Q: What does r2SCAN give for HfTi7Si7Ge (space group Pm) (+1.5% biaxial strain in the (001) plane)?
A: The DOS within ~0.4 eV of EF is 0.383 states/eV per atom, the E_strained − E_unstrained is 6.475 meV atom⁻¹ and the average of the two in-plane principal stresses (tension taken as positive) is 4.546 GPa.